transition-state theory on r2SCAN+rVV10 (no better than guessing on published processes) predicts that the initial uptake of tricarbonyl(trimethylenemethane)ruthenium after the inhibitor (dimethylamino)trimethylsilane (100 Pa; a full layer wherever it stays) on bare TiN(100) versus amorphous SiO2 with 4.1 OH per nm² (precursor at 10 Pa) (remark: this method missed its lab check on sticking probabilities; first steps on ideal surfaces, not a film's selectivity; one patch of a glass that a learned potential made; the limits are for a further step that takes 1 s or no time; the reference surface relaxed to a lower form; the slab has a lower form; this approach missed its lab check on selectivity; uptake on SiO2 is rough) has a lower end of the estimated range of log10 of the TiN(100) versus SiO2 uptake-rate ratio at 150 °C of 33.4, a lower end of the estimated range of log10 of the TiN(100) versus SiO2 uptake-rate ratio at 250 °C of 24.9, a log10 of the TiN(100)/SiO2 uptake rate ratio, upper limit, at 150 °C of 37.0 and a log10 of the TiN(100)/SiO2 uptake rate ratio, upper limit, at 250 °C of 33.4.